First-principles data

## aluminium nitride, Sc–S complex (Sc_Al–S_N), charge +1, atom: Sc with 4 N at 2.02 to 2.38 Å and 1 S at 2.42 Å, part of the defect
r2SCAN results
ground-state q_Bader(Sc): 1.81 e

## 4H-carborundum, Ag at the Si position (Ag_Si), 4H polytype, charge -2, spin 1/2, on the hexagonal site of Si, about C1 symmetry, nucleus: Si with 4 C at 1.84 to 1.90 Å, 1.84 Å from the atom with the most spin
DD-PBE0 on HSE06 geometries results
integrated spin magnetization in the atom's Voronoi volume: 0.016 electrons

## amorphous indium gallium zinc oxide with an atomic ratio of In:Ga:Zn = 1:1:4, Ga atom (bonded to 4 O; 3.60 Å from the defect) at an O vacancy holding one H (charge +1; as H on metal; the missing O was bonded to 2 In and 2 Zn; nearest metals In at 1.9 Å, Zn at 2.0 Å, Zn at 2.2 Å, In at 3.0 Å and Ga at 3.0 Å)
LAK on r²SCAN geometries results
remark: such values missed their lab check; a learned potential made the glass
C_Q (e²qQ/h) of ⁷¹Ga: -26.9 MHz

## hydroxyl-covered monoclinic ZrO2(-111) with a bridging OH density of 4.5 × 10¹⁴ cm⁻², Cl atom (bonded to Cl, and to Zr of the surface; accepting an H bond from O) of intact adsorbed Cl2, coverage 0.75 per nm²
r²SCAN on r²SCAN+rVV10 geometries results
remark: at best metastable, as a reacted form is lower; a bond of the surface opens
ground-state partial charge on Cl from Bader analysis: -0.42 e

## CH2OH adsorbed on Ir(111) precovered with 1.9 hfac per nm², 1.61 nm² cell, hfac: hexafluoroacetylacetonate
rev-vdW-DF2 results
net charge of the adsorbed species by Bader analysis: 0.04 e
change in surface work function after adsorption: -0.23 eV
maximum harmonic vibrational wavenumber of the adsorbate: 3215 cm-1

## InAl3P4 (P-43m), W at the In position (W_In), an ordered alloy
r2SCAN results
Bader charge on W for defect charge state q = +2: 1.25 e
Bader charge on W for defect charge state q = +1: 1.17 e
Bader charge on W for defect charge state q = -1: 0.86 e

## dicopper oxide (Pn-3m), Cl at the O position (Cl_O), net spin 0 μB at charge +1 and 1 μB at charge 0
DD-r²SCAN results
remark: it has rearranged away from the named sites; one charge is never the lowest (negative U); such values missed their lab check
E_abs for electron photoemission to the conduction band from q = 0 (vertical): 1.74 eV
vertical luminescence energy for valence-band hole capture, initial defect charge 0: 0.41 eV

## SrF2(111), reaction Sr(C2H5)2* → Sr vacancy + Sr(C2H5)2(g) at a top Sr atom (originally bonded to 7 F), 1.29 nm² cell
r²SCAN+rVV10 results
remark: not checked against measurements
desorption energy (E_des) of the etch product: 5.97 eV

## cleavage of hydrogen from surface-bound Si2H6, with SiH3SiH2 and H both staying adsorbed, on Mo5Si3(110) terminated by silicon
harmonic transition-state theory on rev-vdW-DF2 results
remark: this method missed its lab check on barriers; it probably has a faster way to split; no saddle, as the path falls straight to the products; a reactant or product has no intact minimum
log10 of the reverse rate constant in s⁻¹ at 300 °C, per site at unit coverages: 7.3

## rhombohedral lanthanum aluminum oxide, vacancy–N complex (Va_O–N_O), charge -1, atom: Al with 1 N at 1.89 Å and 4 O at 1.89 to 1.92 Å, 1.9 Å from the defect
r2SCAN results
ground-state q_Bader(Al): 2.17 e
Bader charge difference Δq of Al (defective minus pristine crystal): -0.35 e

## interstitial N in a stack of amorphous HfO2 and amorphous SiO2 between TiN(001) electrodes with 1.7 more O per nm², in the electrode's outer plane at interface 2 (with the amorphous SiO2), 8.6×10¹³ per cm²
PBEsol results
remark: one site in one model; only its sign was checked against measurements
Δφ_bn (positive if EWF rises): 0.04 eV

## diplatinum silicide (I4/mmm), free-standing (101) nanofilm (thickness 0.66 nm), 6 atomic layers, both faces Pt-terminated and cut 0.82 Å above the next Si layer, 300 K, current along [010], by projection on atomic spheres
r2SCAN results
ballistic conductance projected onto layer 1 from the top (Pt), normalised to the total: 26.7 %
ballistic conductance projected onto layer 2 from the top (Si), normalised to the total: 4.6 %
ballistic conductance projected onto layer 3 from the top (Pt), normalised to the total: 18.7 %

## rutile stannic oxide, In at the Sn position (In_Sn), charge +1, spin 1, about C2v symmetry, nucleus: Sn with 6 O at 2.05 to 2.08 Å, 4.79 Å from the atom with the most spin, mean of 4 alike
r²SCAN on HSE06 geometries results
integrated spin magnetization in the atom's Voronoi volume: 0.000 electrons

## bare β-Si3N4(0001), reaction Ti(NMe2)4 → Ti(NMe2)3* + NMe2* (dissociative adsorption), 1.50 nm² cell
r²SCAN+rVV10 results
pre-reaction HOMO level of the slab relative to E_vac: -6.21 eV
slab LUMO energy relative to vacuum before the reaction step: -3.34 eV
outward dipole change Δμ per cell (TS − initial surface): 1.72 e Å

## cleavage of hydrogen from surface-bound CH4, with CH3 and H both staying adsorbed, on Ni2Al3(10-11) terminated by aluminum
harmonic transition-state theory on optB88-vdW//rev-vdW-DF2 results
remark: the same calculation in rev-vdW-DF2 missed its lab check on barriers
log10 k_fwd (s⁻¹) at 200 °C: -0.4
log10 k_fwd (s⁻¹) at 300 °C: 1.3
log10 k_fwd (s⁻¹) at 400 °C: 2.6
log10 of the reverse rate constant in s⁻¹ at 300 °C, per site at unit coverages: -2.0
log10 of the reaction probability per gas-surface collision at 300 °C: -9.6

## clean amorphous HfO2 surface, C atom (in CH3O; bonded to 3 H and O) of reacted MeOH (split into CH3O (on Hf) and H (on O)), coverage 0.84 per nm²
HSE06 ΔSCF on r²SCAN+rVV10 geometries results
remark: not checked against measurements; one small patch, and a learned potential made the glass; other products may be lower
shift in carbon 1s binding energy from that of C bonded to 3 H and O in methanol vapor: -1.45 eV

## reaction 31 Ni(CH2CHCH2)2(g) + 6 Si2Cl6(g) + 18 H2(g) → Ni31Si12(s) + 31 CH3CHCH2(g) + 31 CH2CCH2(g) + 36 HCl(g)
ωB97M(2) with measured sublimation enthalpies and rev-vdW-DF2's formation energy of the solid results
remark: the same calculation in ωB97M-V missed its lab check
reaction enthalpy at 298 K: 45.33 eV

## bulk crystalline Ga2O3 (C2/m), etch reaction 1/2 Ga2O3(s) + 3 HCl(g) + 2 NMe3(g) → GaCl3(NMe3)2(g) + 1.5 H2O(g)
RPBE//r²SCAN+rVV10 results
remark: only r2SCAN+rVV10 has a lab check's verdict
overall reaction energy per atom removed: -2.02 eV

## nickel, substitutional Sb (Sb_Ni)
RPBE results
local magnetic moment on the solute atom: 0.0 μ_B
defect-induced change in total magnetic moment: -2.9 μ_B

## reaction Si2Cl6* → SiCl2SiCl3* + Cl* on Ni/Si-terminated NiSi(111) precovered with 1.9 (Cp) per nm², 1.54 nm² cell
r²SCAN+rVV10//rev-vdW-DF2 results
remark: the same calculation in rev-vdW-DF2 missed its lab check on clean surfaces' barriers
forward activation barrier from the adsorbed reactant: 0.57 eV
saddle-point energy with respect to the gaseous reactant: -0.13 eV

## In2O3 (Ia-3) with Hf on 1.56% of the In sites (4.8×10²⁰ cm⁻³), periodic array of neutral dopants, site beside 6 O, at the undoped r2SCAN lattice, site symmetry 2, no spin-orbit coupling
TASK on r²SCAN geometries results
remark: not checked against measurements; another form is close in energy, and other methods may prefer it
doping shift ΔE_v of the lowest-energy component of the split VB edge: -0.163 eV
spectral weight of the lowest VBM-derived level: 11 %
doping shift ΔE_v of the second-lowest-energy component of the split VB edge: -0.010 eV
spectral weight (SW) of the second lowest of the levels split from the top of the valence band: 86 %

## alpha-Al2O3 (R-3c), F on O's site next to N on O's site, charge +1, spin 1/2, about C1 symmetry, nucleus: O with 4 Al at 1.85 to 2.03 Å, 2.72 Å from the atom with the most spin
r²SCAN on HSE06 geometries results
remark: in a test radical the isotropic part was over 25% off the all-electron value
¹⁷O isotropic hyperfine coupling constant: -15.3 MHz
¹⁷O dipolar hyperfine coupling T (A∥ = a_iso + 2T): -7.47 MHz

## near-interface C dangling bond (three C–Si back bonds) in model 3 of polar-face 4H-SiC/SiO2 after F addition, 0.9 Å into the 4H-SiC from interface 2, the C face, (000-1), of 4H-SiC against SiO2
HSE06 results
remark: one site in one model; the site was built around H, so may be tight; a lower structure may be missing; not checked against measurements
passivation reaction energy referenced to F2 molecules, with the Fermi level at midgap of 4H-SiC (negative = exothermic): -2.78 eV
passivation energy using HF, liberating 1/2 H2, negative when exothermic, with E_F at gap centre of 4H-SiC: 0.12 eV

## displacement of 2 H2O from [TiO(H2O)5]²⁺(aq) by C7H6O3(aq) to form [Ti(C7H5O3)(OH)(H2O)3]²⁺(aq), ligand, in any protonation state: salicylate
r²SCAN-D4/SMD//B3LYP-D4 with 12 explicit outer waters results
remark: not checked against measurements, and ωB97M-V/SMD's mean absolute error on binding constants is 2.5 log units
logarithmic equilibrium constant log K at 25 °C: 6.1

## wurtzite AlN with O on 6.25% of the anion sites and compensating vacancies on 2.08% of the cation sites, (0001) film at +3% biaxial strain, Al47N45O3 cell, lowest unconstrained path found for polarization reversal in 48 formula units
r²SCAN+rVV10 results
remark: not checked against measurements
polarization switching barrier: 70.8 meV per formula unit

## Si0.75Ge0.25(001)/SiO2 heterostructure with the Si0.75Ge0.25 epitaxially strained to Si, Si atom (bonded to 4 Si at 2.34 to 2.62 Å; 2.1 Å from the defect's centre; 3.4 Å into the Si0.75Ge0.25 from the interface) at a Ge vacancy (charge -1; spin moment 1 μB; 2.1 Å into the Si0.75Ge0.25 from the interface) in a stack
r²SCAN ΔSCF on HSE06 geometries results
remark: atoms' shifts narrowly missed their lab check; one small model of the interface; the alloy is an ordered stand-in; the mean of any spin-split line; the frozen core made Si's shifts 12% too large in test molecules
Si 2p XPS chemical shift relative to the average binding energy inside defect-free Si0.75Ge0.25: -0.87 eV

## reaction Al(CH3)2Cl* → Al(CH3)2* + Cl* on Al-terminated γ-TiAl(110) precovered with 3.7 CH3CH(CH3)O per nm², 1.37 nm² cell
rev-vdW-DF2 results
remark: this method missed its lab check on clean surfaces' barriers; the layer rearranges into a higher form than its reference, and a lower one may exist; the search may have missed a lower arrangement of the layer; any barrier to entering the layer is left out; no saddle, as the path falls straight to the products
maximum energy along the proposed reaction path, relative to the gas-phase reactant: -0.25 eV

## conversion of SiF(OH)2(CH3) and NH2OH to CH4 and SiF(OH)2(ONH2) in an aqueous medium, undissociated molecules at 1 mol/L in pure water, no explicit solvent
LC-ωPBE-D3(BJ)/SMD//B3LYP-D4 results
remark: checked against only a few measurements
Δ_rG(25 °C): -71.4 kJ mol⁻¹

## amorphous InGaZnO4 (cooled at 3 K/ps), O atom (bonded to 1 In and 2 Ga at 1.83 to 2.31 Å), defect-free, quenched sample 6
r2SCAN results
remark: such values missed their lab check; a learned potential made the glass; the sign means little, as η is near 1
¹⁷O C_Q: -4.15 MHz
asymmetry parameter η of the electric field gradient tensor: 0.91

## interstitial oxygen just below the palladium (111) surface, the most weakly bound atom of an adsorbed layer of 5.0 O atoms/nm² (3 per cell), with the others left on the surface, most stable site 2.15 to 4.3 Å deep
rev-vdW-DF2 results
maximum host-atom displacement induced by all O atoms in the cell: 0.54 Å
host-lattice strain energy per cell due to all O atoms: 1.37 eV

## CoSi2 (Fm-3m), fluorite-type structure, in shear on (110) along [001], other stresses relaxed
r2SCAN results
frequency of the softest non-translational phonon mode in a small supercell under 10.5% shear strain (negative values denote imaginary modes): 0.78 THz

## Al2O3 film on the GaN(0001) substrate, Ga atom (bonded to 1 H at 1.77 Å, 3 N at 1.98 to 2.09 Å and 1 O at 2.04 Å; bonded to the added H; 0.7 Å into the GaN from the interface at the Ga face (0001) of GaN) at interstitial H (charge -1; 0.1 Å into the amorphous Al2O3 from the interface at the Ga face (0001) of GaN) in a stack
HSE06 results
remark: one small model of the interface; the glass has partly ordered
gallium partial atomic charge (IAO scheme, ground state): 0.86 e